Computed values

According to DFT-r2SCAN, Sc6NpO12 [R-3] has a shear elastic modulus of 71 GPa and a Young's modulus of 187 GPa.

According to DFT-r2SCAN, Ca2NiGe2 [C2/m] has an E_f of -0.64 eV atom⁻¹.

According to r2SCANh, Mg7Hg8SnSi16As32 [I-4] has an E_f of -0.20 eV atom⁻¹.

At the DFT-r2SCAN level, tI32-BaGe3 (no spin) shows an E_f of -0.33 eV atom⁻¹.

According to r2SCAN+rVV10, Li9SrPd3 [C2/m] has a density of 3.38 g cm⁻³, an energy above the convex hull of competing phases of 8 meV atom⁻¹, a cohesive energy of the solid of 2.53 eV atom⁻¹ and a density of states at the Fermi level of 0.33 per eV per atom.

At the DFT-HSE06 level, Ca2BiScO6 [P21/c] shows a theoretical minimum direct energy gap of 3.88 eV.

At the r2SCAN+rVV10 level, the (111) surface of monoclinic Ba2BiSbO6 shows an ionization potential of 5.54 eV.

At the r2SCAN+rVV10 level, 15R-ZnS shows a magnetic moment per atom of 0.00 μB/atom.

At the DFT-HSE06 level, olivine LiInGeO4 shows a theoretical minimum direct energy gap of 4.26 eV.

At the DFT-r2SCAN level, the (111) surface of V2ReOs [Fm-3m] shows a surface energy per unit area of 3.46 J/m².

According to RPBE, VSe5 [Cmcm] (compare: elements) has a RPBE equilibrium volume of 32.34 Å^3/atom, a RPBE formation energy of -0.286 eV atom⁻¹ and a maximum local magnetic moment (RPBE) of 1.09 μ_B.

According to TASK, Ba4Cu2Sc2O9 [Fmmm] has a theoretical TASK band gap indirectness (E_dir − Eg) of 0.05 eV.

At the r2SCAN+U level, Sc2V3O8 [P-1] shows a density of 4.34 g cm⁻³ and an energy above the convex hull of competing phases of 9 meV atom⁻¹.

At the DFT-r2SCAN level, the (211) surface of Ta2WRe [Fm-3m] shows a surface energy per unit area of 3.60 J/m².

At the the study of a defect (r2SCAN, along one configuration coordinate) level, Ga incorporated on the Sn sublattice in Sn5W8O22 [P63/m] shows a full width at half height of the defect luminescence band at 300 K of 0.56 eV and a Huang–Rhys parameter S of the defect center of 27.8.

According to DFT-r2SCAN, the (210) surface of Ti6InBi [Pm-3] has a surface energy per unit area of 1.59 J/m².

At the r2SCANh level, Mg2InPN4 [Pmn21] shows a theoretical band gap Eg of 3.15 eV.

At the DFT-r2SCAN level, a neutral O vacancy defect in Ca5Al2Si3O14 [C2/c] shows a change in net magnetic moment per vacancy of 0.00 μ_B.

At the DFT-r2SCAN level, TiS [P-6m2] shows a shear elastic modulus of 107 GPa and a Young's modulus of 259 GPa.

According to DFT-r2SCAN, the (0001) surface of Nb4Au [R-3m] has a WF of 4.32 eV.

According to DFT-r2SCAN, a neutral S vacancy in AcTe2S [Cmcm] (S-rich) has a defect formation energy of 4.40 eV.

According to DFT-r2SCAN, Sm3OSF5 [Pm] has an E_f of -4.07 eV atom⁻¹.

At the DFT-r2SCAN level, BaNi5Ge3 [Cmcm] shows a density of 7.72 g cm⁻³, an energy above the convex hull of competing phases of 2 meV atom⁻¹, a cohesive energy of the solid of 4.49 eV atom⁻¹ and a density of states at the Fermi level of 0.50 per eV per atom.

According to DFT-r2SCAN, the (112) surface of MoCr2C [Cmcm] (no spin) has a WF of 4.58 eV.

At the r2SCAN+rVV10 level, the (001) surface of Y7In3O2 [I4/mmm] shows a surface energy per unit area of 0.86 J/m².

According to DFT-HSE06, Cd2ZnTe3 [Cc] has a magnetic moment per atom of 0.00 μB/atom.

At the DFT-HSE06 level, K2Ti2O5 [C2/m] shows an average volume per atom of 15.7 Å^3/atom.

At the the study of a defect in DD-RSH-CAM (with r2SCAN+rVV10's lattice and size correction) level, As at an interstitial site in Sn3O4 [P21/c] shows a donor level below the CBM (DD-RSH-CAM) of 1.58 eV, an acceptor charge transition level (CTL) of the defect above EV in DD-RSH-CAM of 1.90 eV and a deepest defect level from the nearest band edge (DD-RSH-CAM) of 1.33 eV.

According to r2SCAN+rVV10, Y2TeSe2 [Pnma] has a shear elastic modulus of 31 GPa and a Young's modulus of 81 GPa.

According to DFT-HSE06, SrBi2O6 [P-31m] has a theoretical minimum direct energy gap of 3.05 eV, a density of 6.97 g cm⁻³ and an energy above the convex hull of competing phases of 24 meV atom⁻¹.

According to DFT-r2SCAN, Ti2Cu3 [I4/mmm] (remark: the magnetic order is undecided) has a magnetic moment per atom of 0.00 μB/atom.

At the DFT-r2SCAN level, Na3TcN3 [P21/c] shows a magnetic moment per atom of 0.00 μB/atom.